DFT results

hybrid DFT (HSE06) gives the C_{O}-Ge_{Al} associate in sapphire (Al2O3) (charge +1, spin 1, about C1 symmetry, nucleus: Al with 5 O at 1.79 to 1.99 Å and 1 C at 2.19 Å, 2.19 Å from the atom with the most spin) (remark: the isotropic part lacks core polarization) a principal ²⁷Al hyperfine coupling of smallest magnitude of 13.4 MHz, an intermediate-magnitude principal component of A(²⁷Al) of 13.5 MHz and an aluminum-27 A-tensor principal value with the largest magnitude of 30.6 MHz. hybrid DFT (HSE06) predicts that the point defect Cr_{Al} in AlN (charge +1, spin 1, about C3v symmetry, nucleus: Al with 4 N at 1.88 to 1.93 Å, 3.11 Å from the atom with the most spin, mean of 3 alike) (remark: the isotropic part lacks core polarization) has a principal ²⁷Al hyperfine coupling of smallest magnitude of 4.47 MHz, an intermediate-magnitude principal component of A(²⁷Al) of 4.70 MHz and an aluminum-27 A-tensor principal value with the largest magnitude of 7.30 MHz.